clean W(110), reaction HfCp(NMe2)3 → C11H22HfN3* + H* (by C-H scission; HfCp(NMe2)3 = (cyclopentadienyl)tris(dimethylamido)hafnium) at a full inhibitor layer of benzaldehyde (bound by benzaldehyde → C7H5O* + ½ H2; 2.0 per nm²), less one molecule per cell,, 1.48 nm² cell, gas at 10 Pa by transition-state theory on r²SCAN+rVV10 (remark: not checked against measurements; an unconfirmed saddle; with estimated vibrations) → log10 of the net turnover frequency in s⁻¹ at 150 °C, neglecting competing reactions 4.1, log10 of the net turnover frequency in s⁻¹ at 250 °C, neglecting competing reactions 4.1, log10 of the net turnover frequency in s⁻¹ at 350 °C, neglecting competing reactions 4.0
clean Ru(0001), reaction Ru(tmm)(CO)3 → Ru(tmm)(CO)2* + CO* (Ru(tmm)(CO)3 = tricarbonyl(trimethylenemethane)ruthenium) at a full inhibitor layer of ethanol (bound by EtOH → C2H5O* + ½ H2; 5.7 per nm²), less one molecule per cell,, 1.57 nm² cell, gas at 10 Pa by transition-state theory on r²SCAN+rVV10 (remark: not checked against measurements; from a constrained structure, not a true saddle; the inhibitors move aside, over an unknown barrier; the rate leaves out the wait in a deeper state, so may be far too fast; the top may be a constrained point on the way into the layer; with estimated vibrations) → log10 of the net turnover frequency in s⁻¹ at 150 °C, neglecting competing reactions -4.5, log10 of the net turnover frequency in s⁻¹ at 250 °C, neglecting competing reactions -4.0, log10 of the net turnover frequency in s⁻¹ at 350 °C, neglecting competing reactions -3.6
a-MoO₃ with 4.1 OH/nm² (Mo native oxide model), reaction O-H* + Hf(MeCp)2Me(OMe) → O-Hf(MeCp)2Me* + MeOH (Hf(MeCp)2Me(OMe) = methoxo(methyl)bis(methylcyclopentadienyl)hafnium), 1.46 nm² cell, gas at 10 Pa by transition-state theory on HSE06-D3(BJ)//r²SCAN+rVV10 (remark: r2SCAN+rVV10 missed its lab check on sticking probabilities; a lower, reacted state exists; an electron probably moves on adsorption; an upper limit; from a constrained structure, not a true saddle; one patch of a glass that a learned potential made; with estimated vibrations) → log10 of the net turnover frequency in s⁻¹ at 150 °C, neglecting competing reactions 4.0, log10 of the net turnover frequency in s⁻¹ at 250 °C, neglecting competing reactions 3.0, log10 of the net turnover frequency in s⁻¹ at 350 °C, neglecting competing reactions 1.9, log10 of the net turnover frequency in s⁻¹ at 450 °C, neglecting competing reactions 1.1
amorphous WO3 with 4.1 OH per nm² (a model of tungsten's native oxide), reaction C2H5O* + H* → EtOH at a full inhibitor layer of ethanol (bound by EtOH + OH* → C2H5O* + H2O; 3.4 per nm²), 1.46 nm² cell by transition-state theory on HSE06-D3(BJ)//r²SCAN+rVV10 (remark: r2SCAN+rVV10 missed its lab check on layers' densities and losses; may be too low, as electrons probably enter the slab's coarsely sampled conduction band; one patch of a glass that a learned potential made; the loss may only thin the layer) → log10 of the net turnover frequency in s⁻¹ at 150 °C, neglecting competing reactions -4.6, log10 of the net turnover frequency in s⁻¹ at 250 °C, neglecting competing reactions -0.2, log10 of the net turnover frequency in s⁻¹ at 350 °C, neglecting competing reactions 2.8, log10 of the net turnover frequency in s⁻¹ at 450 °C, neglecting competing reactions 4.9
amorphous Al₂O₃ with 7.2×10¹⁴ OH/cm², reaction O-H* + Mo(NtBu)2(NMe2)2 → O-Mo(NtBu)2(NMe2)* + HNMe2 (Mo(NtBu)2(NMe2)2 = bis(tert-butylimido)bis(dimethylamido)molybdenum) at a full inhibitor layer of ethanol (bound by EtOH + OH* → C2H5O* + H2O; 5.4 per nm²), 1.11 nm² cell, gas at 10 Pa by transition-state theory on ωB97M-V//r²SCAN+rVV10 (remark: not checked against measurements; a surface atom is drawn up, over an unknown barrier; an unconfirmed saddle; crowded by its periodic images; one patch of a glass that a learned potential made; the separated products may be too high; the slab has a lower form; with estimated vibrations) → log10 of the net turnover frequency in s⁻¹ at 150 °C, neglecting competing reactions -26.7, log10 of the net turnover frequency in s⁻¹ at 250 °C, neglecting competing reactions -22.7, log10 of the net turnover frequency in s⁻¹ at 350 °C, neglecting competing reactions -19.9
methylated amorphous SiO2 (a model of SiOCH), with 2.8 Si-CH3 and 1.4 OH per nm², carrying the product of O-H* + Ru(cymene)(chd) → O-Ru(cymene)(chd·H)*, reaction Ru(cymene)(chd·H)* + H2 → RuH(cymene)(chd·H)* + H* (with that H on an atom that held the fragment), 1.45 nm² cell, gas at 10 Pa by transition-state theory on HSE06-D3(BJ)//r²SCAN+rVV10 (remark: not checked against measurements; a by-product's leaving isn't counted; a lower path may exist; a product has no bond to the surface, and might desorb; one patch of a glass that a learned potential made; other bonds change too; the product can fall back, so it assumes a further step that takes 1 s; the slab may have a lower form; with estimated vibrations) → log10 of the net turnover frequency in s⁻¹ at 150 °C, neglecting competing reactions -8.8, log10 of the net turnover frequency in s⁻¹ at 250 °C, neglecting competing reactions -6.4, log10 of the net turnover frequency in s⁻¹ at 350 °C, neglecting competing reactions -5.1, log10 of the net turnover frequency in s⁻¹ at 450 °C, neglecting competing reactions -5.6
bare Co(0001), reaction MoO2Cl2 → MoO2Cl* + Cl* at a full inhibitor layer of ethanol (bound by EtOH → C2H5O* + ½ H2; 5.4 per nm²), 1.47 nm² cell, gas at 10 Pa by transition-state theory on r²SCAN+rVV10 (remark: not checked against measurements; from a constrained structure, not a true saddle; the adsorbed precursor is ionized, so this holds only at about one per cell; the inhibitors move aside, over an unknown barrier; the product can fall back, so it assumes a further step that takes 1 s; the top may be a constrained point on the way into the layer; with estimated vibrations) → log10 of the net turnover frequency in s⁻¹ at 250 °C, neglecting competing reactions 2.0, log10 of the net turnover frequency in s⁻¹ at 400 °C, neglecting competing reactions -1.4, log10 of the net turnover frequency in s⁻¹ at 550 °C, neglecting competing reactions -3.5
Cu₂O(100) with 5.6 bridging OH/nm² (model of native copper oxide), reaction O-H* + Ru(tmm)(CO)3 → O-Ru(CO)3(tmm·H)* (Ru(tmm)(CO)3 = tricarbonyl(trimethylenemethane)ruthenium) at a full inhibitor layer of (dimethylamino)trimethylsilane (bound by SiMe3(NMe2) + H* → SiC3H9* + C2H7N; 2.8 per nm²), less one molecule per cell,, 1.43 nm² cell, gas at 10 Pa by transition-state theory on optB88-vdW//r²SCAN+rVV10 (remark: not checked against measurements; the product can fall back, so it assumes a further step that takes 1 s; with estimated vibrations) → log10 of the net turnover frequency in s⁻¹ at 150 °C, neglecting competing reactions -13.3, log10 of the net turnover frequency in s⁻¹ at 250 °C, neglecting competing reactions -13.4, log10 of the net turnover frequency in s⁻¹ at 350 °C, neglecting competing reactions -13.5
bare TiN(100), reaction MoO2Br2 → MoO2Br* + Br* at a full inhibitor layer of acetylacetone (enol) (bound by Hacac → C5H7O2* + ½ H2; 3.4 per nm²), 1.78 nm² cell, gas at 10 Pa by transition-state theory on r²SCAN+rVV10 (remark: not checked against measurements; from a constrained structure, not a true saddle; its electronic state is in doubt; the adsorbed precursor is ionized, so this holds only at about one per cell; the product can fall back, so it assumes a further step that takes 1 s; with estimated vibrations) → log10 of the net turnover frequency in s⁻¹ at 250 °C, neglecting competing reactions -7.1, log10 of the net turnover frequency in s⁻¹ at 400 °C, neglecting competing reactions -8.7, log10 of the net turnover frequency in s⁻¹ at 550 °C, neglecting competing reactions -9.6
amorphous HfO₂ with 6.7×10¹⁴ OH/cm², reaction CF3C2H4SH → C3H4F3S* + H* (by S-H scission), 1.19 nm² cell, gas at 10 Pa by transition-state theory on optB88-vdW//r²SCAN+rVV10 (remark: r2SCAN+rVV10 missed its lab check on sticking probabilities; one patch of a glass that a learned potential made; the product can fall back, so it assumes a further step that takes 1 s; the product is barely a minimum; with estimated vibrations) → log10 of the net turnover frequency in s⁻¹ at 150 °C, neglecting competing reactions -2.3, log10 of the net turnover frequency in s⁻¹ at 250 °C, neglecting competing reactions -4.6, log10 of the net turnover frequency in s⁻¹ at 350 °C, neglecting competing reactions -6.1, log10 of the net turnover frequency in s⁻¹ at 450 °C, neglecting competing reactions -7.2
clean Cu(111), reaction Hf(NEtMe)4 → Hf(NEtMe)3* + NEtMe* (Hf(NEtMe)4 = tetrakis(ethylmethylamido)hafnium) at a full inhibitor layer of ethanol (bound by EtOH → C2H5O* + ½ H2; 4.7 per nm²), 1.48 nm² cell, gas at 10 Pa by transition-state theory on optB88-vdW//r²SCAN+rVV10 (remark: not checked against measurements; a product has no bond to the surface, and might desorb; from a constrained structure, not a true saddle; includes a rearrangement of the surface; the inhibitors move aside, over an unknown barrier; with estimated vibrations) → log10 of the net turnover frequency in s⁻¹ at 150 °C, neglecting competing reactions -6.2, log10 of the net turnover frequency in s⁻¹ at 250 °C, neglecting competing reactions -6.3, log10 of the net turnover frequency in s⁻¹ at 350 °C, neglecting competing reactions -7.6
a-Si₃N₄ surface bearing 4.3 NH₂ groups and 4.3 NH groups per nm², reaction N-H* + HfCp(NMe2)3 → N-Hf(C5H5)(NMe2)2* + HNMe2 (HfCp(NMe2)3 = (cyclopentadienyl)tris(dimethylamido)hafnium) at a full inhibitor layer of pivalic acid (bound by tBuCOOH + NH2* → C5H9O2* + NH3; 3.4 per nm²), 1.16 nm² cell, gas at 10 Pa by transition-state theory on rev-vdW-DF2//r²SCAN+rVV10 (remark: not checked against measurements; from a constrained structure, not a true saddle; its edge-sharing tetrahedra may be unusually reactive; one patch of a glass that a learned potential made; the final products' energy is unknown; the slab has a lower form; with estimated vibrations) → log10 of the net turnover frequency in s⁻¹ at 150 °C, neglecting competing reactions -122.0, log10 of the net turnover frequency in s⁻¹ at 250 °C, neglecting competing reactions -99.5, log10 of the net turnover frequency in s⁻¹ at 350 °C, neglecting competing reactions -84.2
clean Mo(110), reaction [C4H7O]* + Mo(PhEt)2 → [C4H7O]Mo(PhEt)* + PhEt (Mo(PhEt)2 = bis(ethylbenzene)molybdenum) at a full inhibitor layer of butanal (bound by butanal → C4H7O* + ½ H2; 5.9 per nm²), less one molecule per cell,, 1.54 nm² cell, gas at 10 Pa by transition-state theory on optB88-vdW//r²SCAN+rVV10 (remark: not checked against measurements; from a constrained structure, not a true saddle; the true top may be higher; with estimated vibrations) → log10 of the net turnover frequency in s⁻¹ at 150 °C, neglecting competing reactions -26.2, log10 of the net turnover frequency in s⁻¹ at 250 °C, neglecting competing reactions -21.6, log10 of the net turnover frequency in s⁻¹ at 350 °C, neglecting competing reactions -18.5
native cobalt oxide, modelled as wurtzite CoO(0001) with 5.7 bridging OH/nm², reaction OH* + Hacac → acac* + H2O (Hacac = acetylacetone (enol)), 1.40 nm² cell, gas at 10 Pa by transition-state theory on HSE06-D3(BJ)//r²SCAN+rVV10 (remark: r2SCAN+rVV10 missed its lab check on sticking probabilities) → log10 of the net turnover frequency in s⁻¹ at 150 °C, neglecting competing reactions 4.4, log10 of the net turnover frequency in s⁻¹ at 250 °C, neglecting competing reactions 3.9, log10 of the net turnover frequency in s⁻¹ at 350 °C, neglecting competing reactions 3.3, log10 of the net turnover frequency in s⁻¹ at 450 °C, neglecting competing reactions 2.8
bare Si₀.₅Ge₀.₅(100) in the p(2×2) buckled-dimer reconstruction, reaction PH2(tBu) → PH(tBu)* + H* (PH2(tBu) = (tert-butyl)phosphine), 1.22 nm² cell, gas at 10 Pa by transition-state theory on optB88-vdW//r²SCAN+rVV10 (remark: r2SCAN+rVV10 missed its lab check on sticking probabilities; a lower path may exist; one random arrangement of the alloy; the product can fall back, so it assumes a further step that takes 1 s) → log10 of the net turnover frequency in s⁻¹ at 150 °C, neglecting competing reactions 1.8, log10 of the net turnover frequency in s⁻¹ at 250 °C, neglecting competing reactions 1.4, log10 of the net turnover frequency in s⁻¹ at 350 °C, neglecting competing reactions 0.2, log10 of the net turnover frequency in s⁻¹ at 450 °C, neglecting competing reactions -1.6
amorphous Si₂N₂O (1.7 NH₂/nm², 3.4 OH/nm², 3.4 NH/nm²), reaction N-H* + Si2H6 → N-SiH2(SiH3)* + H2, 1.18 nm² cell, gas at 10 Pa by transition-state theory on r²SCAN+rVV10 (remark: this method missed its lab check on sticking probabilities; its edge-sharing tetrahedra may be unusually reactive; one patch of a glass that a learned potential made; the slab has a lower form; with estimated vibrations) → log10 of the net turnover frequency in s⁻¹ at 150 °C, neglecting competing reactions -13.7, log10 of the net turnover frequency in s⁻¹ at 250 °C, neglecting competing reactions -11.2, log10 of the net turnover frequency in s⁻¹ at 350 °C, neglecting competing reactions -9.5, log10 of the net turnover frequency in s⁻¹ at 450 °C, neglecting competing reactions -8.2